First-principles data

Formula  Space group  Case  Method  Remark  Result
TiMoN2  P6_3/mmc  ε_biax = -1% in the (0001) plane  AM05  -  density of states N(E) averaged over approximately EF ± 0.2 eV 0.580 states/eV per atom
Hg2AsF  P-6m2  -  DFT (PBE)  -  density of states N(E) averaged over approximately EF ± 0.2 eV 0.279 states/eV per atom; average Fermi velocity 5.892 10⁵ m/s
NiHgGe4  P4/mmm  pressure: 6 GPa  DFT (PBEsol)  -  density of states N(E) averaged over approximately EF ± 0.2 eV 0.503 states/eV per atom
HfZr4C2N3  R-3m  -  DFT (PBE)  -  density of states N(E) averaged over approximately EF ± 0.2 eV 0.246 states/eV per atom
HfTiVN3  P3m1  -  DFT (PBEsol)  doubtful  density of states N(E) averaged over approximately EF ± 0.2 eV 0.506 states/eV per atom
PtCuAl2  P-3m1  -  DFT (PBEsol)  -  density of states N(E) averaged over approximately EF ± 0.2 eV 0.404 states/eV per atom; average Fermi velocity 8.494 10⁵ m/s
AgGaSeTe  P4mm  -  DFT (PBEsol)  doubtful  density of states N(E) averaged over approximately EF ± 0.2 eV 0.542 states/eV per atom
Pb2Si3  Cm  keeping the Sn2Si3 lattice  DFT (PBE)  doubtful  density of states N(E) averaged over approximately EF ± 0.2 eV 0.052 states/eV per atom
TiMoPt2Ni2  C2/m  ε_biax = -1% in the (001) plane  DFT (PBEsol)  -  density of states N(E) averaged over approximately EF ± 0.2 eV 0.793 states/eV per atom
CsCl-type PdLi  Pm-3m  -  DFT-LDA  -  density of states N(E) averaged over approximately EF ± 0.2 eV 0.356 states/eV per atom; average Fermi velocity 7.396 10⁵ m/s
Al2Ga3N3As2  R3m  -  DFT-LDA  -  density of states N(E) averaged over approximately EF ± 0.2 eV 0.195 states/eV per atom
Sn2Mg3As2O2  I4/mmm  -  PW91  -  density of states N(E) averaged over approximately EF ± 0.2 eV 0.050 states/eV per atom
TaTiS2Te2  P-6m2  -  DFT-LDA  -  density of states N(E) averaged over approximately EF ± 0.2 eV 0.759 states/eV per atom
RuNiSi4  R-3m  pressure: 3 GPa  r2SCAN meta-GGA  -  density of states N(E) averaged over approximately EF ± 0.2 eV 0.309 states/eV per atom
TiTaSe4  Cmmm  -  RPBE  -  density of states N(E) averaged over approximately EF ± 0.2 eV 0.519 states/eV per atom
Ca4ZnBi  P4mm  -  r2SCAN+rVV10  doubtful  density of states N(E) averaged over approximately EF ± 0.2 eV 0.455 states/eV per atom
B2 CoGa  Pm-3m  -  optB86b-vdW  -  density of states N(E) averaged over approximately EF ± 0.2 eV 0.609 states/eV per atom; average Fermi velocity 2.603 10⁵ m/s
PtRu5  P-3m1  -  r2SCAN meta-GGA  -  density of states N(E) averaged over approximately EF ± 0.2 eV 0.984 states/eV per atom
Sc2AlP3  P-6m2  at 2.5 GPa  RPBE  -  density of states N(E) averaged over approximately EF ± 0.2 eV 0.181 states/eV per atom
1T-PtSe2  P-3m1  -  r2SCAN+rVV10  -  density of states N(E) averaged over approximately EF ± 0.2 eV 0.198 states/eV per atom
Ru2NbCN2  Pm  on the lattice of Ta2NbCN2  r2SCAN meta-GGA  -  density of states N(E) averaged over approximately EF ± 0.2 eV 0.700 states/eV per atom
HfTiMo2C4  C2/m  -3% uniaxial strain along [010], other dimensions held  DFT (PBE)  -  density of states N(E) averaged over approximately EF ± 0.2 eV 0.280 states/eV per atom; E(ε) − E(0) 17.93 meV per atom; σ_uniaxial (tensile > 0) -18.52 GPa
Ni3Zn3Ge2  Pmm2  +2.25% [001]/[010] shear strain  r2SCAN+rVV10  -  density of states N(E) averaged over approximately EF ± 0.2 eV 0.369 states/eV per atom; E(ε) − E(0) 0.989 meV per atom; tangential stress 1.126 GPa
Co5Pt2Cu  P3m1  -  DFT-LDA  -  density of states N(E) averaged over approximately EF ± 0.2 eV 0.869 states/eV per atom; degree of spin polarisation around EF -56.54 %; maximum local spin moment 1.768 Bohr magnetons
Al2AsN  P4/mmm  -  PBE+D3(BJ)  -  density of states N(E) averaged over approximately EF ± 0.2 eV 0.178 states/eV per atom; average Fermi velocity 3.738 10⁵ m/s
Sr2TiNbO6  P4/mmm  at 9 GPa  DFT (PBEsol)  -  density of states N(E) averaged over approximately EF ± 0.2 eV 0.183 states/eV per atom
ordered Ta0.4Nb0.6C  R-3m  ε_biax = +1% in the (0001) plane  DFT-LDA  -  density of states N(E) averaged over approximately EF ± 0.2 eV 0.382 states/eV per atom
NbAl2  I4/mmm  pressure: 6 GPa  DFT (PBE)  -  density of states N(E) averaged over approximately EF ± 0.2 eV 0.670 states/eV per atom; average Fermi velocity 4.716 10⁵ m/s
VPt2S6  C2/m  keeping the VPt2Se6 lattice  PBE+D3(BJ)  -  density of states N(E) averaged over approximately EF ± 0.2 eV 0.518 states/eV per atom; degree of spin polarisation around EF 70.15 %; maximum local spin moment 1.323 Bohr magnetons
Sr2CrGeO6  Fm-3m  keeping the Sr2CrSnO6 lattice  DFT-LDA  -  density of states N(E) averaged over approximately EF ± 0.2 eV 0.413 states/eV per atom; degree of spin polarisation around EF 100 %; maximum local spin moment 1.981 Bohr magnetons
GaBSb2  P3m1  -  DFT-LDA  -  density of states N(E) averaged over approximately EF ± 0.2 eV 0.100 states/eV per atom; modulus of rigidity (Hill average) 44.73 GPa; isotropic Young's modulus in the Voigt–Reuss–Hill (VRH) scheme 111.7 GPa; C11 130.1 GPa; C12 44.15 GPa; C13 35.15 GPa
MoReS4  R3m  pressure: 4.5 GPa  vdW-DF-cx  -  density of states N(E) averaged over approximately EF ± 0.2 eV 0.574 states/eV per atom